First-principles data

r2SCAN run on hexagonal AlCoDy3S7(10-10) surface in P63, terminated by half a plane of Co over S, S, S, Dy, Dy, S, AlS, Dy, S, S, S, S, Dy, AlS, S, Dy, Dy, S, S, S and 2 Co (remark: 4f moments left out) finished: μ_loc (topmost Co atoms) = 2.14 μ_B
r2SCAN with HSE06 band edges run on monoclinic IrSbP in P21/c, O-on-P substitution (O_P) (remark: further charges may be stable) finished: emission bandwidth at 300 K for electron capture by a center of charge +1 = 0.27 eV
r2SCAN run on wurtzite zinc oxide, Sn–Si complex (Sn_Zn–Si_Zn) (remark: Si_Zn–Sn_Zn(+4) may not be converged) finished: E_bind (Si_Zn²⁺ + Sn_Zn²⁺ ⇌ (Si_Zn-Sn_Zn)⁴⁺, positive if bound) = -1.54 eV
r2SCAN run on Rb2W3O9(TeO3) in P31c, neutral Rb vacancy, site 2b at 1/3 2/3 0, Rb-rich finished: formation energy without structural relaxation = 5.85 eV, ΔM_tot = 1 μ_B